Simulation summary

crystal; space group; method; V/N [A^3/atom]
CsRbAg6Te4; No. 12; r2SCAN; 38.0